Computed values

With HSE06+rVV10 on r²SCAN+rVV10 geometries, we obtain for isolated Nb atom on free-standing monolayer 1H-MoS₂ with one Re-for-Mo substitution (remark: not checked against measurements; assumes that the spin changes freely; a lower state that displaces an atom of the sheet isn't counted) a barrier to pass through the sheet from its deepest site of 2.14 eV.